DFT results

- interstitial B in the subsurface of ferromagnetic Ni(111), 2.1 B nm⁻², minimum-energy subsurface site no deeper than 2.15 Å: rev-vdW-DF2 (remark: this method missed its lab check on pure metals) E_abs(B) vs. BH₃(g) − 3/2 H₂(g) (exothermic if < 0) -1.13 eV, energy difference ΔE with respect to B at the surface adsorption site -0.56 eV
- subsurface interstitial H under the Ti(0001) surface, 1.9 H atoms/nm², most stable site up to 2.15 Å deep: RPBE on rescaled rev-vdW-DF2 geometries (remark: the same calculation in rev-vdW-DF2 missed its lab check on pure metals; magnetic, but relaxed without spin) absorption energy of H relative to ½ H₂(g) (negative = exothermic) -0.30 eV, energy difference ΔE with respect to H at the surface adsorption site 0.66 eV
- interstitial F in the subsurface of Al-terminated Al₃Ti(110), 1.4 F nm⁻², minimum-energy subsurface site no deeper than 2.15 Å: rev-vdW-DF2 (remark: this method missed its lab check on pure metals) F absorption energy relative to gas-phase HF − ½ H₂ (negative = exothermic) 0.38 eV, energy difference ΔE with respect to F at the surface adsorption site 1.90 eV
- interstitial C in the subsurface of Sc-terminated ScSi(010), axes c < a < b, 1.7×10¹⁴ C atoms/cm², most stable site at most 2.15 Å deep: BEEF-vdW on rescaled rev-vdW-DF2 geometries (remark: the same calculation in rev-vdW-DF2 missed its lab check on pure metals; a host atom moved far off its site) absorption energy (μ_C = E(CH₄) − 2 E(H₂), gas-phase references, exothermic negative) 2.07 eV, energy difference ΔE with respect to C at the surface adsorption site -0.55 eV
- subsurface interstitial C under the Si-terminated ZrSi2(021) surface, axes c < a < b, 1.6 C atoms/nm², most stable site 2.58 to 5.16 Å deep: RPBE on rescaled rev-vdW-DF2 geometries (remark: the same calculation in rev-vdW-DF2 missed its lab check on pure metals) absorption energy (μ_C = E(CH₄) − 2 E(H₂), gas-phase references, exothermic negative) 3.86 eV, energy difference ΔE with respect to C at the surface adsorption site 2.06 eV
- subsurface interstitial P under the Rh(100) surface, 1.7 P atoms/nm², most stable site 2.15 to 4.3 Å deep: RPBE on rescaled rev-vdW-DF2 geometries (remark: the same calculation in rev-vdW-DF2 missed its lab check on pure metals; a host atom moved far off its site) E_abs(P) vs. PH₃(g) − 3/2 H₂(g) (exothermic if < 0) 0.25 eV, energy difference ΔE with respect to P at the surface adsorption site 2.75 eV
- subsurface interstitial N under the Al/Rh-terminated RhAl(110) surface, 1.3 N atoms/nm², most stable site up to 2.15 Å deep: rev-vdW-DF2 (remark: this method missed its lab check on pure metals) E_abs(N) vs. NH₃(g) − 3/2 H₂(g) (exothermic if < 0) 2.50 eV, energy difference ΔE with respect to N at the surface adsorption site 1.44 eV
- atomic carbon occupying a subsurface interstice of silicon/titanium-terminated Ti₅Si₃(0001), 2.1 C nm⁻², minimum-energy subsurface site no deeper than 2.15 Å: BEEF-vdW on rescaled rev-vdW-DF2 geometries (remark: the same calculation in rev-vdW-DF2 missed its lab check on pure metals) absorption energy (μ_C = E(CH₄) − 2 E(H₂), gas-phase references, exothermic negative) -1.12 eV, energy difference ΔE with respect to C at the surface adsorption site -2.18 eV
- N absorbed interstitially below the stepped Ru(101̄5) surface, 1.0 N nm⁻², minimum-energy subsurface site no deeper than 2.15 Å: rev-vdW-DF2 (remark: this method missed its lab check on pure metals) E_abs(N) vs. NH₃(g) − 3/2 H₂(g) (exothermic if < 0) 1.15 eV, energy difference ΔE with respect to N at the surface adsorption site 1.66 eV
- subsurface interstitial F under the Al-terminated θ-CuAl2(001) surface, 1.4 F atoms/nm², most stable site up to 2.15 Å deep: rev-vdW-DF2 (remark: this method missed its lab check on pure metals) F absorption energy relative to gas-phase HF − ½ H₂ (negative = exothermic) -0.38 eV
- interstitial S in the subsurface of Si-terminated Mo₃Si(110), 1.5 S nm⁻², minimum-energy subsurface site no deeper than 2.15 Å: r2SCAN+rVV10 on rescaled rev-vdW-DF2 geometries (remark: the same calculation in rev-vdW-DF2 missed its lab check on pure metals; a host atom moved far off its site; metastable, as a structure with a displaced host atom lies lower) absorption energy E_abs (S from gaseous H₂S minus H₂, negative values exothermic) 3.00 eV, energy difference ΔE with respect to S at the surface adsorption site 4.78 eV